Simulation summary

[DFT-HSE06] titanium tantalum niobium nitride (TiTaNb₂N₄) (space group No. 99), neutral missing titanium atom, relative to the pure elements, supercell of 32 atoms (remark: doubtful: it includes the strain energy of another functional's geometry): formation energy = 2.1 eV
[DFT-PBEsol] hafnium gold zinc carbide (Hf₄AuZnC₂) (space group No. 187), neutral missing zinc atom, relative to the pure elements, supercell of 32 atoms: formation energy = 1.8 eV
[DFT-HSE06] SrPtTeO₆ (space group No. 149), neutral xenon interstitial, relative to the pure elements, supercell of 27 atoms: formation energy = 6.0 eV
[DFT-PBEsol] MnFe₅Pd₃Ni₃ intermetallic (space group No. 8), neutral antisite manganese on the nickel sublattice (site 2 of 3), relative to the pure elements, supercell of 36 atoms (remark: doubtful: the run may have ended in a false, metastable or unconverged electronic or spin state): formation energy = 1.1 eV
[BEEF-vdW] ordered W₀.₇₅Mo₀.₂₅Si₂ (space group No. 123), neutral missing silicon atom (site 3 of 4), relative to the pure elements, supercell of 48 atoms (remark: doubtful: it includes the strain energy of another functional's geometry): formation energy = 2.4 eV
[SevenNet-0 (machine-learned potential)] In2Ga2S3Te (space group P3m1), neutral Ga-on-Te antisite, 32-atom cell, from the pure elements (remark: doubtful: it includes the strain energy of another functional's geometry): formation energy = 1.2 eV
[DFT-PBEsol] ordered GeS₀.₅Se₀.₅, neutral missing selenium atom in a sheet, relative to the pure elements, supercell of 32 atoms: formation energy = 2.1 eV
[MACE-MPA-0 (machine-learned potential)] HfIr₂Zn intermetallic (space group No. 225), neutral missing hafnium atom, relative to the pure elements, supercell of 32 atoms: formation energy = 4.8 eV
[DFT-PBEsol] WPdNi₆ intermetallic (space group No. 123), neutral missing tungsten atom, relative to the pure elements, supercell of 32 atoms: formation energy = 2.8 eV
[DFT (LDA)] In₈P₄As₃Sb (space group No. 156), neutral antisite indium on the arsenic sublattice (site 1 of 3), relative to the pure elements, supercell of 48 atoms (remark: doubtful: it includes the strain energy of another functional's geometry): formation energy = 1.8 eV
[DFT-r2SCAN] ordered In₀.₈₇₅Al₀.₁₂₅ (space group No. 225), neutral missing indium atom (next to 2 Al and 10 In), Al-rich limit, 32-atom supercell (remark: doubtful): formation energy = 0.0 eV
[DFT-r2SCAN] Y₃As₂Bi (space group No. 164), neutral missing bismuth atom, relative to the pure elements, supercell of 24 atoms: formation energy = 2.6 eV